{"formula": "Ni2FeMn3", "sg": "No. 123", "xc": "BLYP", "remark": "doubtful: the cells may be in different spin or electronic states, so their differences needn't come from the stated change", "total magnetic moment per atom [Bohr magnetons per atom]": 2.40}
{"formula": "CrLi2OF5", "sg": "No. 8", "case": "on the lattice of Li2MoOF5", "xc": "vdW-DF2", "total magnetic moment per atom [Bohr magnetons per atom]": 0.11}
{"formula": "AlCo3Mn2", "sg": "No. 65", "case": "+1.5% biaxial strain in the (100) plane", "xc": "DFT-PBEsol", "total magnetic moment per atom [Bohr magnetons per atom]": 1.34}
{"formula": "manganese gallium nitride (Mn3GaN)", "sg": "No. 123", "xc": "DFT-HSE06", "remark": "not the ground state", "total magnetic moment per atom [Bohr magnetons per atom]": 0.00}
{"formula": "Sn2VSe4Te2", "sg": "No. 12", "xc": "DFT (LDA)", "remark": "not the ground state", "total magnetic moment per atom [Bohr magnetons per atom]": 0.06}
{"formula": "NiVBaP2", "sg": "No. 119", "xc": "DFT-HSE06", "total magnetic moment per atom [Bohr magnetons per atom]": 0.20}
{"formula": "AlCuCo2", "sg": "No. 225", "case": "on the lattice of Rh2CuAl", "xc": "revTPSS", "total magnetic moment per atom [Bohr magnetons per atom]": 0.51}
{"formula": "BaSr2NiS4", "sg": "C2/c", "xc": "vdW-DF-cx", "remark": "not the ground state", "total magnetic moment per atom [Bohr magnetons per atom]": 0.25}
{"formula": "V2NbS6", "sg": "No. 148", "xc": "HSEsol", "total magnetic moment per atom [Bohr magnetons per atom]": 0.33}
{"formula": "SnCu2SiO6", "sg": "No. 25", "case": "on the lattice of Cu2SnGeO6", "xc": "v2-sregTM", "total magnetic moment per atom [Bohr magnetons per atom]": 0.20}
{"formula": "FeInB2O6", "sg": "No. 148", "case": "-1% uniaxial strain along [11-20]", "xc": "DFT-HSE06", "remark": "not the ground state", "total magnetic moment per atom [Bohr magnetons per atom]": 0.50}
{"formula": "NiPtCo4", "sg": "No. 191", "case": "at 3 GPa", "xc": "MS-B86bl", "total magnetic moment per atom [Bohr magnetons per atom]": 1.47}
{"formula": "Ga2Ru3Mn", "sg": "No. 164", "xc": "DFT (LDA)", "total magnetic moment per atom [Bohr magnetons per atom]": 0.40}
{"formula": "NiPtCo2Cu2", "sg": "No. 123", "case": "-1% biaxial strain in the (001) plane", "xc": "DFT-r2SCAN", "total magnetic moment per atom [Bohr magnetons per atom]": 0.74}
{"formula": "Ni2Y", "sg": "No. 227", "case": "on the lattice of CmNi2", "xc": "AM05+SOC", "total magnetic moment per atom [Bohr magnetons per atom]": 0.00}
{"formula": "Ni2SiO4", "sg": "Fd-3m", "case": "+0.8% biaxial strain in the (110) plane", "xc": "optB88-vdW", "total magnetic moment per atom [Bohr magnetons per atom]": 0.57}